DFT results

DD-r2SCAN + one-dimensional multiphonon theory with HSE06 coupling predicts that Mn on Si's site in 3C-SiC (F-43m) (net spin 2 μB at charge +1 and 3 μB at charge 0) (remark: other routes probably dominate; such values missed their lab check badly, and real capture can be far faster) has a direct multiphonon capture cross-section at 300 K (hole capture at charge 0) of 8.6e-20 cm².
r2SCAN + one-dimensional multiphonon theory with HSE06 coupling predicts that a pair made of silicon substituting for hafnium and tungsten substituting for hafnium (SiHf–WHf) in baddeleyite-type HfO₂ (total spin moment of 2 μB in the 0 charge state and 1 μB in the -1 charge state, with a metastable structure in the -1 charge state) (remark: from an extrapolated curve; near or past the s-wave limit, so it only shows fast capture; such values missed their lab check badly, and real capture can be far faster) has a direct multiphonon capture cross-section at 300 K (electron capture at charge 0) of 1.9e-14 cm².
HSE06 + one-dimensional multiphonon theory predicts that interstitial N in monoclinic ZrO2 (P21/c) (net spin 1 μB at charge 0 and 0 μB at charge -1, in a metastable form at charge 0) (remark: one charge is never the lowest (negative U); depends on where the coupling is taken; such values missed their lab check badly, and real capture can be far faster) has a direct multiphonon capture cross-section at 300 K (electron capture at charge 0) of 1.2e-20 cm², a direct multiphonon capture cross-section at 150 K (electron capture at charge 0) of 3e-21 cm², a direct multiphonon capture cross-section at 450 K (electron capture at charge 0) of 4.9e-20 cm², a direct multiphonon capture coefficient at 300 K (electron capture at charge 0) of 8.2e-14 cm³/s and an activation energy of the capture cross-section near 300 K (electron capture at charge 0) of 0.08 eV.